Calculated properties

At the DFT-r2SCAN level, CdO6Sb2 (P-31m, No. 162) shows a density of 6.49 g/cm³, an energy above competing phases of -47 meV/atom and a cohesive energy of 4.12 eV/atom.

According to r2SCAN+rVV10, GaRbTe2 (I4/mcm, No. 140) has a volume of 33.5 Å³/atom.

According to DFT-HSE06, sulvanite-type Cu3S4Ta has a calculated least direct gap of 3.47 eV, a density of 4.79 g/cm³ and an energy above competing phases of -88 meV/atom.

At the DFT-r2SCAN level, α-Na3O4P (remark: without LO-TO splitting) shows a highest zone-center phonon of 1098 cm-1.

According to DFT-PBEsol, Zr6MoSb2 (P-62m) has a density of 7.68 g/cm³ and a states at Fermi level of 0.61 per eV per atom.

According to r2SCAN+rVV10, CrO3 (Cmcm) has a static dielectric constant of 7.4.

At the DFT-PBEsol level, B2H2LiTi2 (R-3m, No. 166) shows a magnetic moment of 0.00 μB/atom.

At the anisotropic Eliashberg theory in PBEsol level, YbIn3 (Pm-3m) shows a superconducting temperature by anisotropic Eliashberg theory of 0.0 K.

At the r2SCAN with independent particles and HSE06's gap, at long wavelengths level, tetragonal NbO5P shows a long-wave birefringence by independent particles of 0.096 and a long-wave refractive index by independent particles of 1.93.

According to Boltzmann equation in PBEsol, AsGeS2Sc (Pmn21, No. 31) (temperature: 300) has a mean lattice thermal conductivity at 300 K by the Boltzmann equation in PBEsol of 5.59 W/(m K).

According to r2SCAN+rVV10, Cl6O3Tb4 (P-31m, No. 162) has a density of 5.13 g/cm³ and an energy above competing phases of 37 meV/atom.

At the optB86b-vdW level, tetradymite-type Hf2PTe2 (R-3m, No. 166) shows a volume of 24.4 Å³/atom.